Calculated properties

gaseous SeO, name: selenium monoxide; ωB97M-V//ωB97X-D3(BJ) (remark: not checked against measurements); vertical IE: 10.10 eV; AIE: 9.99 eV; vertical EA: 1.30 eV; anion VDE: 1.57 eV
gaseous SbH, name: antimony monohydride; ωB97M-V//ωB97X-D3(BJ) (remark: not checked against measurements); vertical IE: 8.57 eV; AIE: 8.58 eV; vertical EA: 1.25 eV; adiabatic electron affinity EA_ad: 1.26 eV; anion VDE: 1.25 eV
gaseous GeF2(NH2), name: amidodifluorogermanium; r²SCAN-D4//ωB97X-D3(BJ) (remark: not checked against measurements); vertical IE: 9.57 eV; AIE: 8.62 eV; vertical EA: 1.80 eV; adiabatic electron affinity EA_ad: 2.63 eV; anion VDE: 3.33 eV
gaseous RhCl2(NH2), name: amidodichlororhodium; B2GP-PLYP-D3(BJ)//ωB97X-D3(BJ) (remark: not checked against measurements; a ground state's spin is unsure; spin-contaminated; an electronic state is unsure); vertical IE: 9.53 eV
gaseous SF4Br, name: bromotetrafluorosulfur; r²SCAN-D4//ωB97X-D3(BJ) (remark: not checked against measurements; a species has a lower, rearranged form; the neutral has a lower form); vertical IE: 10.94 eV; adiabatic ionization potential (cation consists of loosely bound fragments): 9.07 eV; vertical EA: 2.27 eV; adiabatic electron affinity EA_ad: 4.67 eV
gaseous Ni(CO)3(NH3), name: amminetricarbonylnickel; r²SCAN-D4//ωB97X-D3(BJ) (remark: not checked against measurements; the double hybrid and the other functionals disagree); vertical IE: 8.00 eV; AIE: 7.72 eV
gaseous SbOBr, name: bromooxoantimony; r²SCAN-D4//ωB97X-D3(BJ) (remark: not checked against measurements); vertical IE: 9.95 eV; AIE: 9.68 eV; vertical EA: 1.77 eV; adiabatic electron affinity EA_ad: 2.05 eV; anion VDE: 2.12 eV
gaseous Si(OMe)3(OCH2CF3), name: trimethoxy(2,2,2-trifluoroethoxy)silane; ωB97M-V//ωB97X-D3(BJ) (remark: not checked against measurements); vertical IE: 10.69 eV; AIE: 9.75 eV
gaseous NHMe, name: methylaminyl radical; PBE0-D3(BJ)//ωB97X-D3(BJ) (remark: not checked against measurements); vertical IE: 10.41 eV; IE_ad (rearranged cation structure): 6.10 eV; vertical EA: 0.12 eV; anion VDE: 0.30 eV
gaseous Fe(CO)(NO), name: carbonyl(nitrosyl)iron; PBE0-D3(BJ)//ωB97X-D3(BJ) (remark: not checked against measurements); vertical IE: 7.61 eV; vertical EA: 0.96 eV; adiabatic electron affinity EA_ad: 1.23 eV
gaseous AlBr, name: aluminium monobromide; r²SCAN-D4//ωB97X-D3(BJ) (remark: this method's mean absolute error is over its lab check's limit); vertical IE: 8.90 eV
gaseous Si(NH2)4, name: tetraaminosilane; B2GP-PLYP-D3(BJ)//ωB97X-D3(BJ) (remark: not checked against measurements); vertical IE: 9.03 eV; AIE: 8.43 eV